Computed values

DFT (PBEsol) gives an isolated Cu adatom on Cu(100) with in-surface Sn at a concentration of 1/4 ML (remark: not checked against measurements; the adatom is partly embedded, or the surface buckles under it; the added element's arrangement is assumed) a hopping diffusion barrier E$_{hop}$ along the lowest-barrier direction of 0.557 eV.

ωB97M-V//ωB97X-D3(BJ) gives gaseous InBr3(CO) (name: tribromo(carbonyl)indium) a weight of Br-centered 4p orbitals in the vertical-ionization hole orbital of 99 % and an rms radius of the hole orbital for vertical ionization of 1.9 angstrom.

r2SCAN+rVV10 predicts that CF$_{2}$ precursor or reactant on an unpassivated β-Ga$_{2}$O$_{3}$(010) surface (intact molecule, surface coverage 0.73 nm^-2) (remark: not checked against measurements; the surface is metastable, as it has a lower form; at best metastable, as a reacted form is lower in r2SCAN+rVV10; a bond of the surface opens) has an adsorption energy (negative if bound) of -2.67 eV.

r2SCAN+rVV10 + transition-state theory with a kT/h prefactor predicts that an O vacancy near the interface of amorphous SiO2 on amorphous InGaZnO4 (model 2) (6.6 Å into the amorphous InGaZnO4 from interface 1, total charge 0, reaction: the O vacancy + H2 → 2 H on its cations) (remark: one path at one site in one model; not checked against measurements) has a log10(k$_{forward}$ [s⁻¹]), ZPE included, at 125 °C of -0.7, a log10(k$_{forward}$ [s⁻¹]), ZPE included, at 400 °C of 5.1, a log10 k_−1 (k_−1 in s⁻¹, reverse step, ZPE-corrected) at 125 °C of -9.4 and a log10 k_−1 (k_−1 in s⁻¹, reverse step, ZPE-corrected) at 400 °C of 0.0.

a collision-limit estimate on PBE0-D3(BJ) predicts that the gas-phase reaction BiH2(OEt) → BiH2 + OEt (remark: not checked against measurements) has a log10 of the upper limit to the high-pressure-limit rate constant (s⁻¹) at 200 °C of -4.8, a log10 of the upper limit to the high-pressure-limit rate constant (s⁻¹) at 300 °C of -0.7 and a log10 of the upper limit to the high-pressure-limit rate constant (s⁻¹) at 400 °C of 2.2.

r2SCAN+rVV10 predicts that the reaction Si2H6(g) → SiH3* + SiH3* (dissociative adsorption) at the two atoms of one dimer (bare Si and bare Si) on Si(001)-(2×1) with spectator H adatoms and a single P atom in the closest equivalent top-layer site without a direct bond to the reaction site (H-free P, 2.36 nm² cell) has a bond length r(Si–Si) in the reaction product (shorter of two bonds created) of 2.34 angstrom and a maximum length of the two newly formed Si-Si bonds in the product state of 2.34 angstrom.

harmonic transition-state theory on r2SCAN+rVV10//rev-vdW-DF2 gives the decomposition of surface-bound C$_{2}$H$_{2}$ to surface-bound CHC and H on Rh(111) with 4.0 coadsorbed CH$_{3}$C per nm² (1.01 nm² surface supercell) (remark: the same calculation in rev-vdW-DF2 missed its lab check on clean surfaces' barriers; the slab's lower magnetic state isn't used) a log10(k$_{f}$/s⁻¹) at 200 °C of 5.0, a log10(k$_{f}$/s⁻¹) at 300 °C of 6.6, a log10(k$_{f}$/s⁻¹) at 400 °C of 7.7 and a log10(k$_{rev}$/s⁻¹) at 300 °C, per site at unit coverages of 6.9.

scalar-relativistic r2SCAN predicts that an isolated pair of neutral Cd and Bi atoms (lowest electronic state found, spin-unrestricted) (remark: spin-contaminated, so the true ground state's may differ) has a 2M_S at R = 0.6 Å of 1.

PW6B95-D3(BJ)//ωB97X-D3(BJ) predicts that the gas-phase protolysis Cu(acac)2 + HCl → Cu(acac)Cl + Hacac (Hacac: acetylacetone (enol), acac: acetylacetonate) (remark: the same calculation in ωB97M-V missed its lab check on activation energies) has an enthalpy of activation at 298 K (doublet pathway, from separated reactants) of 27.1 kJ/mol.

r2SCAN+rVV10 gives an O DB (two Hf backbonds) + H near the a-HfO$_{2}$/ML-WSe$_{2}$ interface (1.4 Å from interface 2 on the amorphous HfO$_{2}$ side) (remark: one site in one model; a lower structure may be missing; not checked against measurements) a passivation reaction energy (negative if exothermic) exchanging atoms with H2 molecules (Fermi level at mid-gap of monolayer WSe2) of -0.50 eV.

r2SCAN meta-GGA predicts that an O atom (bonded to 1 In, 1 Ga and 1 Zn at 1.80 to 2.06 Å) in amorphous InGaZnO4 (cooled at 3 K/ps) (defect-free, quenched sample 2) (remark: such values missed their lab check; a learned potential made the glass) has a ¹⁷O quadrupolar coupling constant C_Q of 4.02 MHz and an EFG asymmetry parameter η of 0.40.

rev-vdW-DF2//r2SCAN+rVV10 predicts that the reaction [C2H3O2]* + Mo(NMe2)4 → NMe2* + [C2H3O2]Mo(NMe2)3 (Mo(NMe2)4 = tetrakis(dimethylamido)molybdenum) at a full inhibitor layer of acetic acid (bound by AcOH + OH* → C2H3O2* + H2O; 3.4 per nm²) on a-SiO$_{2}$ with an OH site density of 4.1 sites/nm² (1.45 nm² surface unit cell) (remark: not checked against measurements; one patch of a glass that a learned potential made; the slab has a lower form) has a ΔE, separated reactants → adsorbed products of -0.79 eV and a reaction energy from the separated reactants to the separated products of 0.03 eV.

r2SCAN+rVV10 predicts that the reaction OMe* + H* → MeOH (ligand's removal by adsorbed hydrogen; following MeOH → OMe* + H*) on bare Ru(0001) facet (surface cell area 1.01 nm²) (remark: not checked against measurements) has an E$_{a}$ of 1.56 eV, a backward barrier from the adsorbed products of 0.81 eV and an effective energy barrier including the desorption step (largest climb from any state to any later state) of 1.65 eV.

PBE0-D3(BJ)//ωB97X-D3(BJ) gives dissociative electron attachment to gas-phase PtCl(CO) yielding Cl⁻ and Pt(CO) (remark: not checked against measurements; includes a large, rough spin-orbit shift) a reaction threshold energy from thermochemistry at 0 K of -0.30 eV.

r2SCAN+rVV10 gives one CH4 molecule in low-k organosilicate glass (SiCOH) with a 1:1 CH3:Si ratio (Si$_{22}$C$_{22}$O$_{33}$H$_{66}$ supercell) (in the limiting constriction of one cell, whose centre lies 2.01 Å from the nearest atom of the undistorted network, shortest contact 2.11 Å for H···H) (remark: not checked against measurements; the glass is a bond-switching model; what the saddle joins is unconfirmed; a lower path may be missing; the top is approximate, as no saddle converged) an E$_{TS}$ − E$_{gas}$ for permeation (TS: highest point of the easiest path through the glass, gas: free-gas reference state) of 0.06 eV, a diffusion barrier (highest point on the lowest-barrier path through the glass, relative to the lowest-energy site) of 0.30 eV and a change in the permeation barrier due to zero-point motion of 0.06 eV.

r2SCAN meta-GGA gives a Zn atom (bonded to 3 O; to 4 O without the defect; 1.36 Å from the defect) at an O vacancy holding one H (charge -1; as H on metal; the missing O was bonded to 1 Ga and 3 Zn; nearest metals Zn at 1.4 Å, Zn at 1.4 Å, Zn at 1.6 Å, Zn at 3.4 Å and Zn at 3.4 Å) in amorphous In-Ga-Zn oxide (In:Ga:Zn = 1:3:6) (remark: not checked against measurements; a learned potential made the glass; metals trap two of the electrons, and in HSE06 such forms are almost never as stable as charge +1; without the cell's charged background, about 0.2 eV higher per unit of positive charge; with the core hole its sign may differ) a Zn 1s BE shift (initial state only) vs. mean Zn BE of the defect-free film of 0.23 eV and an initial-state ΔBE(Zn 1s) vs. the same atom without the defect of 0.89 eV.